* CsAuMgTe2 in Cmme, -3% biaxial strain in the (010) plane: GGA-PBEsol (remark: without LO-TO splitting) highest phonon wavenumber at q = 0 (without LO–TO splitting) 292 cm⁻¹
* Mg2CdZnTe4 in P-4m2: r²SCAN softest optical mode frequency at q = 0 (negative if unstable) 34.96 cm⁻¹, orientation-averaged phonon thermal conductivity at 300 K 6.077 W/m-K, lattice thermal conductivity κ_⊥ (normal to c) at 300 K 6.739 W/m-K, κ_L,c(300 K) 4.754 W/m-K, mean phonon thermal conductivity κ_ph at 300 K, excluding phonon-isotope scattering 6.263 W/m-K
* CaLiLuIn in F-43m: optB86b-vdW (remark: without LO-TO splitting) highest phonon wavenumber at q = 0 (without LO–TO splitting) 274 cm⁻¹
* TaRuAs in F-43m: r²SCAN volume per atom 17.5 A^3/atom
* beryllium monosulfide in P42/mnm, ε_biax = +4.5% in the (001) plane: r²SCAN lattice parameter a 6.178 Å, lattice constant c 3.396 Å, D_calc 2.105 g/cm3, mean nearest-neighbour distance 2.110 Å, min. S–1NN distance 2.110 Å, maximum first-shell bond length around sulfur 2.205 Å [experimental value: unstrained BeS (cubic, F-43m): density 2.36 g/cm³ (298 K)]
* Ti2HfZn in I4/mmm: PET-OMat-S (machine-learned potential) volume per atom 17.6 A^3/atom
* WMo2C3 in Cm: optB88-vdW D(E) averaged from about 0.2 eV below to about 0.2 eV above E_F 0.199 states/eV per atom
* LiYPdSi in F-43m: MACE-MPA-0 (machine-learned potential) enthalpy of formation -0.68 eV per atom
* YLuV2O8 in I-4: SevenNet-0 (machine-learned potential) elastic constant C44 48.93 GPa, isotropic Poisson ratio (VRH) 0.336, longitudinal sound speed in the polycrystalline material 6.095 km/s, polycrystalline shear wave velocity 3.030 km/s, Debye characteristic temperature from elastic data 443.3 K
* L21 VRu2Si, 7.5 GPa: DFT-LDA (remark: not the ground state) softest optical mode frequency at q = 0 (negative if unstable) 239.5 cm⁻¹
* CaAg5Mg in I-4m2: DFT-LDA D(E) averaged from about 0.2 eV below to about 0.2 eV above E_F 0.400 states/eV per atom
* NiPdAgIn in Pmmm: GGA-PBEsol volume per atom 15.2 A^3/atom
* BeCd3Te4 in Pmm2: PET-MAD-S 1.6 (machine-learned potential) orientation-averaged phonon thermal conductivity at 300 K 4.354 W/m-K, mean phonon thermal conductivity κ_ph at 300 K, excluding phonon-isotope scattering 4.434 W/m-K
* PdCuAl2 in Fm-3m: GGA-PBEsol D(E) averaged from about 0.2 eV below to about 0.2 eV above E_F 0.205 states/eV per atom, Fermi-surface average of v_F 11.95 10⁵ m/s, direction-averaged ω_p 7.551 eV, direction-averaged resistivity scaling figure of merit (ρ_0λ) 10.22 10⁻¹⁶ Ω m²
* Ti2CuAl3 in Cmmm: r2SCAN+SOC D(E) averaged from about 0.2 eV below to about 0.2 eV above E_F 0.492 states/eV per atom
* ScAl4Sb3P2 in P1: r²SCAN enthalpy of formation -0.47 eV per atom